PtTe (space group P63/mmc), no spin
functional: r2SCAN+rVV10
heat of formation: -0.2 eV per atom

TaW2Ge (space group P42/mmc)
functional: r²SCAN
heat of formation: 0.0 eV per atom

W9Se13S17 (space group P1)
functional: r2SCAN+rVV10
heat of formation: -0.6 eV per atom

Al3Co8Fe4P (space group P4/mmm)
functional: r²SCAN
heat of formation: -0.3 eV per atom